First-principles data

[r²SCAN] La2 O4 Si1 Te1 in Pbcm, no. 57: energy separation ΔE to the next valence band = 0.00 eV
[HSE] Ce1 Cu1 Rb1 Se3 in Cmcm, no. 63: computed minimum vertical gap between the valence and conduction bands = 1.80 eV, computed electronic band gap Eg with SOC included = 1.56 eV
[r²SCAN] N4 Na2 P1 V1 in I4̄, no. 82: occupation n_3d per V atom = 3.2, vanadium 3d band centre (filled states only, valence band top at zero) = -3.23 eV, occupation n_3p per P atom = 1.1, phosphorus 3p band centre (filled states only, valence band top at zero) = -5.13 eV, occupation n_2p per N atom = 4.3, nitrogen 2p band centre (filled states only, valence band top at zero) = -2.66 eV
[r²SCAN] LaN2 in C2/c: imaginary part of the interband dielectric function at 3 eV = 7.8, imaginary part of the interband dielectric function at 5 eV = 4.1
[r²SCAN] Ag1 Au4 Cu1 Pd2 in P4/mmm, no. 123 (remark: metallic, and in good metals electrons carry most of the heat): K/μ = 4.76, compressional wave velocity = 3.60 km s⁻¹, shear-wave speed cs = 1.46 km s⁻¹, average speed of sound = 1.65 km s⁻¹, Debye temperature = 195 K, κ_min = 0.57 W/m·K
[r²SCAN] La1 Pa1 S3 in Pnma, no. 62: Pa–S nearest-neighbor distance = 2.81 Å, La–S nearest-neighbor distance = 2.89 Å
[r²SCAN] C2 Cr1 V1 in R3̄m, no. 166: volume = 9 Å^3/atom
[r²SCAN] C6 Cd2 N6 Os1 in P3̄1m, no. 162: average net Bader charge per Cd atom = 1.39 e, average net Bader charge per Os atom = 1.28 e, average net Bader charge per C atom = 0.85 e, average net Bader charge per N atom = -1.53 e
[r²SCAN+rVV10] Au1 S3 Sn1 Tl1 in P2₁/m, no. 11: occupation n_6s per Tl atom = 1.9, thallium 6s band centre (filled states only, valence band top at zero) = -4.32 eV, occupation n_6p per Tl atom = 1.0, occupation n_5d per Au atom = 9.5, gold 5d band centre (filled states only, valence band top at zero) = -3.49 eV, occupation n_5s per Sn atom = 1.2
[r²SCAN] Na3 Np2 S6 Sc1 in C2/m, no. 12, 237Np Mössbauer spectroscopy: Np isomer shift relative to NpAl₂ = 20 mm/s
[r²SCAN with spin–orbit coupling] C₁₆H₂₀BrN in P2₁, no. 4: spin splitting ΔEVB = 2 meV, conduction-electron spin splitting = 0.00 meV
[r²SCAN+rVV10 shifted to the HSE06 gap] Cl3 In1 in R3̄, no. 148: real part of the refractive index at 589 nm with the electric field perpendicular to c = 1.87, refractive index n in the crystallographic c direction at λ = 589 nm = 1.85